First-principles data

A Mo atom (in C5MoO5; bonded to 5 C, and to N of the surface) of the adsorbed product of the step Mo(CO)6 → Mo(CO)5* + CO on (0001) face of beta-Si3N4 bearing 6.0 NH2 and 6.0 NH species per square nanometre (coverage 0.67 per nm²) was studied in PBEsol ΔSCF on r²SCAN+rVV10 geometries (remark: its lab check passed, but had no case like this; its calibration, in a metal, may not carry over; the product may have lower forms; less sure for a transition metal in a compound), where its Mo 3d5/2 XPS binding energy referred to the vacuum level of the surface before adsorption and calibrated to a single measured peak equals 232.31 eV.
Within rev-vdW-DF2, the band of the scissor of CH2 bonded to C and N (mixed with the antisymmetric deformation of CH3 bonded to C; the lower in wavenumber of 2 such; one mode per cell) at the reacting site before the step O-H* + O-Hf(NEtMe)3* → (O)2Hf(NEtMe)2* + HNEtMe (earlier: Hf(NEtMe)4 binds at O-H and loses NEtMe as HNEtMe) on a-SiO2 surface at a coverage of 4.1 OH/nm² (1.5 nm² cell) (remark: such values missed their lab check in r2SCAN+rVV10; one small patch, and a learned potential made the glass) is found to have a harm. freq. of 1420 cm-1.